First-principles data

| formula | space group | case | theory | remark | E_vac − E_CBM [eV] |
|---|---|---|---|---|---|
| beryllium mercury sulfide BeHgS₂ | Pna2₁, #33 | (100) surface plane, 16.0 Å thin film | r²SCAN | - | 4.21 |
| tin telluride Sn₂Te₅ | C2/m, #12 | (100) surface plane, 11.7 Å thin film | HSE06 | - | 3.63 |
| AsCdGaS (112̄0) | R3m, #160 | 8.1 Å thin film | HSE06 | - | 3.64 |
| americium(III) chloride (AmCl₃) | P6₃/m, #176 | (0001) surface plane, 8.2 Å thin film | LDA+U | - | 5.98 |
| Al₂B₃GaN₆ (101̄0) | P31m, #157 | 4.3 Å thin film | r²SCAN | - | 2.78 |
| AgAlSe2 | R-3m | (11-20) surface, 3.7 Å film | LDA | - | 4.10 |
| potassium zinc phosphide KZnP | P6₃/mmc, #194 | (112̄0) surface plane, 4.0 Å thin film | LDA | - | 2.09 |
| ordered InGaS₁.₅Se₁.₅ (100) | C2, #5 | 9.5 Å thin film | HSE06 | - | 4.78 |
| potassium vanadium bromide K₂VBr₆ | C2/m, #12 | (001) surface plane, 11.8 Å thin film | r²SCAN | - | 5.57 |
| platinum palladium selenide Pt₂PdSe₆ | P3̄1m, #162 | 2D form, 1-layer | HSE06+D3(BJ) | - | 4.44 |
| ordered Sn₀.₇₅Ge₀.₂₅O₂ (001) | Immm, #71 | 10.0 Å thin film | PBEsol | - | 6.33 |
| BrF₂KPb (100) | Cmcm, #63 | 8.9 Å thin film | N12-SX | - | 1.80 |
| InAl3P3Sb | R3m | (11-20) surface, 6.1 Å film | optPBE-vdW | - | 5.00 |
| Cs2Rb2HgBi2 | R-3m | (11-20) surface, 15.9 Å film | r²SCAN | - | 2.19 |
| MgCd4O5 | - | (001) film, about 9 Å thick | HSE06 | doubtful: this k-mesh is coarse for a metal | 3.87 |
| manganese zinc nitride MnZn₂N₃ | Cmc2₁, #36 | (100) surface plane, 9.4 Å thin film | HSE03 | not the ground state; doubtful: this k-mesh is coarse for a metal | 4.28 |